DFT results

## Al2GaSb3 (space group #31)
revTPSS results
remark: doubtful: it includes the strain energy of another functional's geometry
formation energy: -0.09 eV/atom

## ordered Rb0.8K0.2H (space group #166)
PBEsol results
calculated smallest direct gap: 2.762 eV

## AlCZr2 (space group #160)
SevenNet-0 (machine-learned potential) results
lowest optical phonon at the zone centre (negative if imaginary): 119.3 cm⁻¹

## Hf2S2Se4Zr (space group #156)
LDA results
calculated smallest direct gap: 0.863 eV

## Al2V2Zr (space group #127), using the ZrTi2Al2 cell parameters
r²SCAN+SOC results
calculated band gap: 0.00 eV

## InRb2Sr (space group #123)
HSE06 results
shear modulus (Hill average): 2.43 GPa
Young's modulus (Hill average): 6.46 GPa
elastic constant C11: 8.38 GPa
elastic constant C12: 4.12 GPa
elastic constant C13: 5.89 GPa
elastic constant C33: 9.79 GPa

## RhSi6Sr (space group #123), using the SrRhAl6 cell parameters
vdW-DF-cx results
calculated band gap: 0.00 eV

## Al2CLaMn2 (space group #123)
SCAN+rVV10 results
magnetic moment: 0.86 μB/atom

## Br6KSr2Tl (space group #146)
r²SCAN+rVV10 results
calculated band gap: 4.47 eV

## Ca2Ge2La4NO (space group #139)
PBEsol results
density of states within about 0.2 eV of the Fermi level: 0.637 states/eV per atom
shear modulus (Hill average): 42.65 GPa
Young's modulus (Hill average): 107.3 GPa
elastic constant C11: 122.0 GPa
elastic constant C12: 69.75 GPa
elastic constant C13: 38.64 GPa

## ordered GaSe0.75S1.25 (space group #1), (001) biaxial strain, ε = -1.2%
mTASK results
calculated smallest direct gap: 2.186 eV

## B6Mo2Ti3W (space group #5)
MACE-MPA-0 (machine-learned potential) results
shear modulus (Hill average): 195.9 GPa
Young's modulus (Hill average): 482.1 GPa
Poisson's ratio (Hill average): 0.231
longitudinal speed of sound in a polycrystal: 8.502 km/s
transverse speed of sound in a polycrystal: 5.031 km/s
elastic Debye temperature: 759.0 K

## Al6PdSc2 (space group #164), using the Y2PdAl6 cell parameters
rSCAN results
density of states within about 0.2 eV of the Fermi level: 0.483 states/eV per atom

## CdTe (cadmium telluride), uniaxially strained by +4.5% along [110]
PET-OMat-S (machine-learned potential) results
energy relative to the unstrained cell: 8.297 meV/atom
uniaxial stress, positive in tension: 1.620 GPa

## SrIr3B2 (space group P6/mmm)
MACE-MPA-0 (machine-learned potential) results
formation energy: -0.50 eV/atom

## Ti3In (space group Pm-3m)
PBEsol results
remark: doubtful
mean Fermi velocity: 2.009 10⁵ m/s

## O4Sn2Ti (space group #135)
r2SCAN results
formation energy: -2.21 eV/atom

## A-type yttrium oxide (space group #164)
r2SCAN results
static dielectric constant: 18.8
lab value: Y2O3 (Ia-3): static permittivity 15 (approximate value)

## Hg5SSeTe3 (space group R3m), +1% uniaxial strain along [0001]
LDA results
volume: 31.0 Å³/atom

## NbTe2Zr2 (space group #139)
HSE06+D3(BJ) results
remark: without LO-TO splitting
highest zone-center phonon: 244 cm-1

## Pd2Ta (space group #139)
PBEsol+DMFT results
largest lasting moment of a d shell in the paramagnet: 0.015 μB
largest instantaneous moment of a d shell: 0.814 μB
mass enhancement of the quasiparticles: 1.012

## ordered Cu2ZrSe1.5S1.5 (space group #8), (001) biaxial strain, ε = -3%
PET-MAD-S 1.6 (machine-learned potential) results
volume: 19.6 Å³/atom

## Ca2F6Hg (space group #71), (001) biaxial strain, ε = +2.4%
r2SCAN results
static dielectric constant: 9.1

## GaN2Ti3 (space group #194)
r2SCAN results
resistivity at 300 K: 84.4 μΩ cm

## ordered Ta0.25Nb0.75CoGe (space group #215)
r2SCAN results
electron effective mass: 0.72 m_e

## Au2GePdSr (space group #44)
PBEsol results
bulk modulus: 92 GPa

## Ga4Al2SbAs5 (space group C2)
PBEsol results
volume: 19.0 Å³/atom

## HfNbSe8Zr2 (space group #12), (100) biaxial strain, ε = +1%
rVV10 results
remark: without LO-TO splitting
highest zone-center phonon: 242 cm-1

## FeRuSc2 (space group #123)
PBEsol results
density of states within about 0.2 eV of the Fermi level: 1.171 states/eV per atom
spin polarisation near the Fermi level: -52.89 %
shear modulus (Hill average): 53.13 GPa
Young's modulus (Hill average): 136.5 GPa
elastic constant C11: 175.3 GPa
elastic constant C12: 63.62 GPa

## CN2Ta2V4 (space group #5)
SevenNet-0 (machine-learned potential) results
volume: 11.9 Å³/atom

## Ga3SrZn2 (space group #191)
PET-OMat-S (machine-learned potential) results
shear modulus (Hill average): 21.63 GPa
Young's modulus (Hill average): 56.23 GPa
elastic constant C11: 78.82 GPa
elastic constant C12: 27.75 GPa
elastic constant C13: 28.01 GPa
elastic constant C33: 98.57 GPa

## Ta3Mo5 (space group P4/mmm)
AM05 results
volume: 16.0 Å³/atom